We ran HSE06+D3(BJ) on C₅H₅NO₃S [P2₁/c, no. 14] (under 2 GPa pressure) and found that its electron effective mass is 1.77 m_e. When ZnHg₂Pb₂Se₅ [I4̄m2, no. 119] is calculated with r2SCAN meta-GGA (remark: doubtful), the electron effective mass is 0.33 m_e.